{"formula": "4H-carborundum", "sg": "P6_3mc, no. 186", "case": "C-site I, 4H, hex. C site, net charge +3, excl. free-carrier scattering, orientation avg.", "xc": "PBEsol (partly with r2SCAN force constants) + T-matrix and Boltzmann transport", "remark": "the same calculation in r2SCAN missed its lab check on dopants that give free carriers; the defect's scattering is probably a little low; from a small supercell, whose images affect the defect strongly", "lattice thermal conductivity at 300 K (1e17 defects/cm³) [W/(m K)]": 418, "lattice thermal conductivity at 300 K (1e18 defects/cm³) [W/(m K)]": 381, "lattice thermal conductivity at 300 K (1e19 defects/cm³) [W/(m K)]": 282, "lattice thermal conductivity at 300 K (1e20 defects/cm³) [W/(m K)]": 130}